DFT results

At the DFT-HSE06 level, the point defect Sb_Se in MgCd3Se4 in P-43m, No. 215 (1 in 16) (remark: doubtful: it includes the strain energy of another functional's geometry) shows an energy of substitution of 3.11 eV.